Computed values

[DFT-r2SCAN] SrRhGa (P4/nmm): elastic constant (C11) = 114 GPa, elastic constant (C12) = 40.7 GPa, elastic constant (C13) = 21.5 GPa, elastic constant (C33) = 36.6 GPa, elastic constant (C44) = 25.1 GPa, elastic constant (C66) = 49.1 GPa
[DFT-r2SCAN] PtInSb (F-43m): electrons per atom (filled shells, Pt 5d) = 9.0, band centre from the Fermi level (filled shells, Pt 5d) = -4.07 eV, electrons per atom (filled shells, In 5s) = 1.2, band centre from the Fermi level (filled shells, In 5s) = -6.12 eV, electrons per atom (filled shells, In 5p) = 1.9, electrons per atom (filled shells, Sb 5s) = 1.6